First-principles data

When negative charge carriers (e⁻) in DyLiRb2Br6 [Fm-3m, no. 225] is calculated with r2SCAN + SOC, the 300 K Seebeck coefficient when doped to 1e+18 carriers per cubic centimeter is -614 μV/K, the 300 K Seebeck coefficient when doped to 1e+19 carriers per cubic centimeter is -417 μV/K, the 300 K Seebeck coefficient when doped to 1e+20 carriers per cubic centimeter is -231 μV/K and the 300 K Seebeck coefficient when doped to 1e+21 carriers per cubic centimeter is -98 μV/K.

When TiAsTe [Immm, no. 71] is calculated with r²SCAN, the formation energy from the elements is -0.76 eV/atom.

When holes in La2O(CN2)2 [C2/c] is calculated with HSE06 + SOC, the maximum power factor divided by relaxation time at 300 K is 17 ×10¹⁰ W/(m K² s), the maximum power factor divided by relaxation time at 600 K is 35 ×10¹⁰ W/(m K² s) and the maximum power factor divided by relaxation time at 900 K is 45 ×10¹⁰ W/(m K² s).

We ran r2SCAN + SOC on positive charge carriers (holes) in ZrCoCuS4 [Imma, no. 74] (remark: The undoped crystal's own electrons and holes change the coefficient by 10 μV/K or more up to 10¹⁸ per cm³ at 300 K, up to 10²⁰ at 600 K and up to 10²⁰ at 900 K, and the second set's often at heavier doping and lower temperature too. Those values, of which some even have their sign reversed, hang on the gap, and on giving electrons and holes the same relaxation time. r2SCAN usually makes a gap too narrow) and found that its 900 K Seebeck coefficient when doped to 1e+18 carriers per cubic centimeter is -34 μV/K, its 900 K Seebeck coefficient when doped to 1e+19 carriers per cubic centimeter is -15 μV/K, its 900 K Seebeck coefficient when doped to 1e+20 carriers per cubic centimeter is 140 μV/K and its 900 K Seebeck coefficient when doped to 1e+21 carriers per cubic centimeter is 154 μV/K.